At the r²SCAN level, the (100) surface of LiMgTa4O12 (space group Cmmm) shows a WF of 8.13 eV.
At the r²SCAN level, a (100)-oriented MgAuAs surface (space group F-43m) shows a WF of 4.09 eV.